DFT results

At the r2SCAN+D3(BJ) level, ordered In₀.₂₅Ga₀.₇₅As (space group Amm2) (remark: doubtful: it includes the strain energy of another functional's geometry) shows an energy of mixing from InAs and GaAs in the P42/mnm structure of 20.51 meV/atom.